First-principles data

NbTiN2 (space group #25); r2SCAN+SOC; volume: 10.3 Å³ per atom